Simulation summary

Experimentally, unstrained V3Sn (A15, Pm-3n) has a band gap of 0 eV (a metal, no gap). When A15 V3Sn in Pm-3n (+1% biaxial strain in the (001) plane, other dimensions held) is calculated with MS1, the calculated band-gap energy is 0.0 eV.